Simulation summary

Cd2ZnSe3 (space group P3m1) was studied in Stillinger-Weber (force field), where its G_VRH equals 30.05 GPa, its polycrystalline Young's modulus (Hill) equals 76.86 GPa, its elastic tensor component C11 equals 107.9 GPa, its elastic tensor component C12 equals 39.73 GPa, its elastic tensor component C13 equals 32.82 GPa and its elastic tensor component C33 equals 96.35 GPa.
C8H2Cl4O4 (space group C2/m) (at 3 GPa) was studied in rVV10 (remark: doubtful), where its directionally averaged hole effective mass (harmonic mean) equals 3.127 mₑ.
Cr1 Pd2 Te4 (space group C2/m) (spins up-down-up-down) was studied in LDA, where its magnetic moment equals 0.00 μ_B/atom.
Within HSE06, Al1 Ba1 O4 Pr1 (space group Fmm2) is found to have a largest on-site spin moment of 1.896 Bohr magnetons.
Hf1 Ni3 Pd1 Sb4 Ti2 (space group Pm) was studied in PBEsol, where its lowest optical phonon frequency at Γ (imaginary shown as negative) equals 70.48 cm^-1.
Within r²SCAN, In1 Sb4 Sc1 Y2 (space group I-4m2) is found to have a density of electronic states g(E) within roughly 0.2 eV on either side of the Fermi level of 0.277 states/eV per atom.
Within PBEsol, Au6 In1 Sn2 (space group C2/m) is found to have a density of electronic states g(E) within roughly 0.2 eV on either side of the Fermi level of 0.354 states/eV per atom.
Ag1 Cu2 (space group I4/mmm) was studied in EAM (force field), where its bulk elastic modulus equals 118 GPa.